1. Mn3Fe8AlS16 (P-4m2): DFT (r2SCAN) formation energy -0.67 eV per atom
2. LiSmO2 (P4/mmm): hybrid DFT (HSE06) (remark: 4f levels left out) theoretical band gap 2.10 eV
3. potassium manganate(VII) (Pnma): r2SCAN+U density 2.79 g/cm³, energy above competing phases 105 meV/atom [experimental value: density 2.7 g/cm³ (given as specific gravity)]
4. SrAuF (P4/nmm): hybrid DFT (HSE06) theoretical least direct gap 1.06 eV
5. MgB2C2 (P-3m1): r2SCANh formation energy -0.03 eV per atom
6. cadmium cyanamide (R-3m): hybrid DFT (HSE06) theoretical least direct gap 3.68 eV, density 4.75 g/cm³, energy above competing phases 99 meV/atom
7. CoBrCl (Pmn21): DFT (r2SCAN) density 4.43 g/cm³, energy above competing phases 66 meV/atom, cohesive energy 3.22 eV/atom
8. Ti2MoGe6 (C222): the RPA on formation and cohesion (on PBEsol's orbitals) (remark: from hcp Ti) formation energy by the RPA -0.34 eV per atom